First-principles data

r2SCAN meta-GGA predicts that CaIr4P3 (P4/mmm) has an average Bader charge of Ca of 1.40 e, an average Bader charge of Ir of -0.35 e and an average Bader charge of P of 0.00 e. r2SCAN+rVV10 predicts that Tl2SeI2Br4 (I4/m) has an average Bader charge of Tl of 0.70 e, an average Bader charge of Se of 0.70 e, an average Bader charge of I of -0.25 e and an average Bader charge of Br of -0.40 e. r2SCAN meta-GGA predicts that Y2Pt4Ga5 (Fmmm) has an average Bader charge of Y of 1.81 e, an average Bader charge of Pt of -1.25 e and an average Bader charge of Ga of 0.27 e. r2SCAN meta-GGA predicts that Y8Rh3Pt2 (Cmmm) has an average Bader charge of Y of 1.53 e, an average Bader charge of Rh of -2.22 e and an average Bader charge of Pt of -2.77 e. r2SCAN+rVV10 gives Rb2Al2P2S9 (Pmn21) an average Bader charge of Rb of 0.86 e, an average Bader charge of Al of 2.34 e, an average Bader charge of P of 1.63 e and an average Bader charge of S of -1.07 e. r2SCAN meta-GGA gives La2Ir4GeSb3 (P-4m2) an average Bader charge of La of 1.61 e, an average Bader charge of Ir of -1.12 e, an average Bader charge of Ge of 0.23 e and an average Bader charge of Sb of 0.34 e. r2SCAN meta-GGA gives Sr2YZn6 (P6/mmm) an average Bader charge of Sr of 1.33 e, an average Bader charge of Y of 1.65 e and an average Bader charge of Zn of -0.72 e. r2SCAN meta-GGA predicts that Fe2CrAl (Fm-3m) has an average Bader charge of Fe of -0.93 e, an average Bader charge of Cr of 0.35 e and an average Bader charge of Al of 1.51 e.